First-principles data

When the reaction Ru(dmbd)(CO)3* → Ru(dmbd)(CO)2* + CO* on Ru(0001) precovered with 10.1 H per nm² (1.59 nm² cell, dmbd: 2,3-dimethylbutadiene) is calculated with harmonic transition-state theory on r2SCAN+rVV10//rev-vdW-DF2 (remark: the same calculation in rev-vdW-DF2 missed its lab check on clean surfaces' barriers; the search may have missed a lower arrangement of the layer; may be too fast, as any rise to the separated fragments isn't counted), the log10 kf(200 °C) in s⁻¹ is 11.8, the log10 kf(300 °C) in s⁻¹ is 12.1, the log10 kf(400 °C) in s⁻¹ is 12.2 and the log10 γ (reaction probability per gas-phase collision with the surface, no blocking by the layer, 300 °C) is 0.0.
We ran harmonic transition-state theory on RPBE//rev-vdW-DF2 on the reaction CH3NCH* → CH3NC* + H* on Ni-terminated δ-Ni2Si(100) (axes b < a < c) and found that its log10 kf(200 °C) in s⁻¹ is 2.9, its log10 kf(300 °C) in s⁻¹ is 4.8, its log10 kf(400 °C) in s⁻¹ is 6.2 and its log10 of the backward rate constant in site⁻¹ s⁻¹ at 300 °C and unit coverages is 5.4.
We ran harmonic transition-state theory on optB88-vdW//rev-vdW-DF2 on cyclo[C(CH2CH3)CH2CH2CH2CH]_ads → cyclo[C(CH2CH3)CH2CH2CHCH]_ads + H_ads at the rhodium (111) surface (remark: the same calculation in rev-vdW-DF2 missed its lab check on barriers) and found that its log10 kf(200 °C) in s⁻¹ is 9.6, its log10 kf(300 °C) in s⁻¹ is 10.2, its log10 kf(400 °C) in s⁻¹ is 10.6, its log10 of the backward rate constant in site⁻¹ s⁻¹ at 300 °C and unit coverages is 6.5 and its log10 of the reactive sticking probability at 300 °C is 0.0.
We ran harmonic transition-state theory on optB88-vdW//rev-vdW-DF2 on the decomposition of surface-bound SiBr3CH3 to surface-bound SiBr2CH3 and bromine adatom on Mo(110) (remark: the same calculation in rev-vdW-DF2 missed its lab check on barriers; further bonds break past the saddle) and found that its log10 kf(200 °C) in s⁻¹ is 12.8, its log10 kf(300 °C) in s⁻¹ is 12.8, its log10 kf(400 °C) in s⁻¹ is 12.8, its log10 of the backward rate constant in site⁻¹ s⁻¹ at 300 °C and unit coverages is 0.3 and its log10 of the reactive sticking probability at 300 °C is 0.0.
When the bond-breaking step that turns adsorbed CH2C into adsorbed CHC plus hydrogen adatom on Co/Si-terminated CoSi2(110) is calculated with harmonic transition-state theory on optB88-vdW//rev-vdW-DF2 (remark: the same calculation in rev-vdW-DF2 missed its lab check on barriers), the log10 kf(200 °C) in s⁻¹ is 0.0, the log10 kf(300 °C) in s⁻¹ is 2.3, the log10 kf(400 °C) in s⁻¹ is 3.9 and the log10 of the backward rate constant in site⁻¹ s⁻¹ at 300 °C and unit coverages is 6.0.
We ran harmonic transition-state theory on RPBE//rev-vdW-DF2 on the reaction IrF4* → IrF3* + F* on Ir(111) and found that its log10 kf(200 °C) in s⁻¹ is 8.9, its log10 kf(300 °C) in s⁻¹ is 9.5, its log10 kf(400 °C) in s⁻¹ is 9.9 and its log10 of the backward rate constant in site⁻¹ s⁻¹ at 300 °C and unit coverages is 3.9.
When the reaction Ni(tmeda)Cl2* → Ni(CH3N(CH2)CH2CH2N(CH3)CH3)Cl2* + H* on Al/Ni-terminated NiAl(110) (tmeda: tetramethylethylenediamine) is calculated with harmonic transition-state theory on RPBE//rev-vdW-DF2 (remark: may be bound too weakly, as this method favours another spin; the barrier may be too low, as DFT didn't follow the whole path), the log10 kf(200 °C) in s⁻¹ is -3.7, the log10 kf(300 °C) in s⁻¹ is -0.9, the log10 kf(400 °C) in s⁻¹ is 1.1, the log10 of the backward rate constant in site⁻¹ s⁻¹ at 300 °C and unit coverages is 2.6 and the log10 of the reactive sticking probability at 300 °C is -17.3.
We ran harmonic transition-state theory on r2SCAN+rVV10//rev-vdW-DF2 on the splitting of adsorbed MoOBr2 into adsorbed MoOBr and one bromine adatom on the silicon-terminated (10-11) plane of hexagonal MoSi2 (remark: the same calculation in rev-vdW-DF2 missed its lab check on barriers) and found that its log10 kf(200 °C) in s⁻¹ is 5.6, its log10 kf(300 °C) in s⁻¹ is 6.7 and its log10 kf(400 °C) in s⁻¹ is 7.6.